Calculated properties

With DD-RSH-CAM, we obtain for a substitutional potassium impurity at the arsenic site (KAs) in alpha-arsenic telluride (on the 4i site with 3 Te neighbours at a mean 2.67 Å) a nearest-neighbour K–Te distance, charge state 0 of 3.29 Å, a distance of the K atom from the lattice site, charge 0 of 0.63 Å, a nearest-neighbour K–As distance, charge state -2 of 3.20 Å and a distance of the K atom from the lattice site, charge -2 of 0.91 Å.